Calculated properties

PBE+D3(BJ) predicts that SnSi2O6 [C2] (remark: doubtful: it includes the strain energy of another functional's geometry) has a mixing energy relative to SiO2 and SnO2 in the P3221 structure of 10.02 meV per atom.